* beta-Si3N4, v(N)-C(Si), on the N site with 3 Si neighbours at a mean 1.74 Å, net spin 1 μB at charge -2 and 0 μB at charge -3, in a metastable form at charge -2: DD-r2SCAN (remark: it has rearranged away from the named sites; the same atoms are lower as another defect; such values missed their lab check) emission FWHM at 0 K for electron capture in charge state -2 0.54 eV, full width at half maximum of the emission band at 0 K for hole capture at charge -3 0.73 eV
* HfZrO4 (Pc), N on O's site, on the O site with 2 Hf + 2 Zr neighbours at a mean 2.19 Å, net spin 0 μB at charge +7 and 1 μB at charge +6, in a metastable form at charge +6: HISS (remark: it has rearranged away from the named sites; one charge is never the lowest (negative U); an unsure charge correction; a lower structure may be missing; the host also self-traps holes; such values missed their lab check) full width at half maximum of the emission band at 0 K for hole capture at charge +6 0.57 eV